First-principles data

Within HSE06 on r2SCAN geometries, an O atom (bonded to 2 Ga and 1 Zn; 2.67 Å from the defect) at an O vacancy holding one H (charge +1; as H on metal; the missing O was bonded to 1 In and 2 Zn; nearest metals Zn at 1.8 Å, In at 2.2 Å, Zn at 2.9 Å, Ga at 3.1 Å and Ga at 3.2 Å) in low-density amorphous InGaZnO4 (5.24 g/cm³) (remark: such values missed their lab check; a learned potential made the glass) is found to have a nuclear quadrupole coupling constant C_Q of ¹⁷O of -4.75 MHz.